DFT results

| Crystal | Space group | Method | Formation energy [eV/atom] |
|---|---|---|---|
| Au₃Ta | P4/mmm, #123 | HSE06 | -0.05 |